First-principles data

| Compound | Symmetry | System | Functional | Remark | Result |
|---|---|---|---|---|---|
| cubic titanium niobium carbide (Ti$_3$NbC) | Pm$\bar{3}$m | - | hybrid DFT (HSE06) | - | electronic density of states near the Fermi level (within about 0.4 eV) 0.809 states/eV per atom; maximum zone-centre vibrational frequency of the computational cell 607.8 cm⁻¹ |
| monoclinic GeSn$_2$Te$_3$ | C2/m | - | DFT (PBEsol) | - | maximum zone-centre vibrational frequency of the computational cell 147.0 cm⁻¹ |
| RbK2LaBr6 | No. 146 | -0.5% isotropic strain within the (0001) plane | WC | - | energy relative to the unstrained structure 0.136 meV atom⁻¹; mean in-plane stress (negative in compression) -0.109 GPa |
| tetragonal magnesium telluride (MgTe) | P4$_2$/mnm | - | PET-OMat-S (machine-learned potential) | without LO-TO splitting | ω$_{max}$(Γ) 268 cm⁻¹ |